DFT results

Calculations on the homogeneous gas reaction in which RhCl(PF₃)₂ oxidatively adds SiH₂Cl₂ to afford RhH(SiHCl₂)Cl(PF₃)₂ with PBE0-D3(BJ)//ωB97X-D3(BJ) (remark: the same calculation in ωB97M-V missed its lab check on transition metals' reaction enthalpies) yield a molar reaction enthalpy Δ$_{r}$H at T = 298 K of -102.5 kJ/mol.